DFT results

A Ga atom (bonded to 4 O; 3.46 Å from the defect) at an O vacancy holding one H (charge -1; as H on metal; the missing O was bonded to 2 In and 1 Ga; nearest metals Ga at 1.6 Å, In at 2.1 Å, In at 2.7 Å, Ga at 3.5 Å and Ga at 3.6 Å) in InGaZnO4 (amorphous, quench rate = 270 K/ps) was studied in r2SCAN meta-GGA (remark: not checked against measurements; a learned potential made the glass; it may ionize in a larger cell; metals trap two of the electrons, and in HSE06 such forms are almost never as stable as charge +1; without the cell's charged background, about 0.2 eV higher per unit of positive charge; with the core hole its sign may differ), where its initial-state chemical shift of the Ga 1s binding energy from its mean in the defect-free film equals 0.51 eV and its Ga 1s binding energy shift without final-state effects, relative to the same atom in the absence of the defect equals -0.15 eV.

Within r2SCAN+rVV10, the etch step (*O)3SiF + HF(g) → (*O)2SiF2 + *OH (HF breaking the Si-O back bond, with a neighbouring group of the surface as the proton's relay) on hydroxylated low-cristobalite SiO2(101) with 4.9 non-geminal silanols per nm² (surface area of 1.63 nm² per cell) is found to have a lower bound on the imaginary frequency of the transition state of 89 cm-1.

Within rev-vdW-DF2, the band of the symmetric C-H stretch of CH3 bonded to Si (one mode per cell) at the reacting site after the step SiH3CH3(g) → SiH2CH3* + H* (at neighbouring atoms of two dimers in one row (bare Si and bare Ge)) on clean (2 × 1) Si(001) surface (in-plane cell area of 2.4 nm²) (remark: the product may have lower forms) is found to have a harmonic normal-mode frequency of 2921 cm-1.